Computed values

formula & space group & system & method & remark & result & measured \\
\hline
In7 Ni3 & Im$\bar{3}$m & In$_\text{i}^{0}$, 40-atom cell, Ni-rich & HSE06 & doubtful: it includes the strain energy of another functional's geometry & E$_{form}$ 2.27 eV & - \\
C1 Ga4 N3 Zr8 & P$\bar{3}$m1 & Ga$_\text{Zr}^{0}$ (site 3 of 4), 48-atom cell, from the pure elements & HSE06 & doubtful: it includes the strain energy of another functional's geometry & E$_{form}$ 3.20 eV & - \\
Al1 In5 P1 Sb5 & P1 & Cd$_\text{In}$ (site 2 of 5), 1 in 20 & HSE06 & - & substitution energy 0.50 eV & - \\
alpha-PbO2-type GeO2 & Pbcn & - & LDA & - & calculated width of the largest electronic gap close to E$_{F}$ 1.922 eV; calculated energy gap between occupied and unoccupied states 1.922 eV & GeO2 (amorphous): optical gap 5.6 eV (absorption edge, fused glass) \\
AuCoF6 & - & Ni substituting for Co in a sheet, 1 in 4 & HSEsol & - & E$_{vac}$ − E$_{CBM}$ 6.91 eV & - \\
Au3Sn2Sb & - & (110) film, about 13 Å thick (on the ordered crystal's own axes) & r²SCAN & doubtful & DOS near E$_{F}$ (about ±0.2 eV) 0.420 states/eV per atom & - \\
Cr2 Hf2 N7 Ti3 & R3m & C$_\text{N}$ (site 2 of 7), 14.3% C & HSE06 & - & total spin moment m$_{s}$ of the cell 4.853 Bohr magnetons; largest single-site spin moment (m$_{max}$) 2.456 Bohr magnetons & - \\
Mg2 Si1 Sn1 Sr2 & P2$_{1}$/m & - & HSE06 & - & mean atomic volume 28.1 Å^3/atom & - \\
K1 P1 Zn1 & P6$_{3}$/mmc & (11$\bar{2}$0) surface plane, 8.1 Å film & r²SCAN & - & calculated smallest valence-to-conduction band gap at the same k-point 1.765 eV & - \\
La1 Pd1 Ru1 Si2 & I$\bar{4}$m2 & - & PBEsol & - & enthalpy of formation -0.91 eV atom⁻¹ & - \\
CaPtAl2 & R3m & - & LDA+SOC & - & DOS near E$_{F}$ (about ±0.2 eV) 0.423 states/eV per atom; Fermi velocity averaged over the Fermi surface 6.490 10⁵ m/s & - \\
TiNi2Si2 & I4/mmm & Al substituting for Si, 25% Al & HSE12 & - & DOS near E$_{F}$ (about ±0.4 eV) 0.457 states/eV per atom & - \\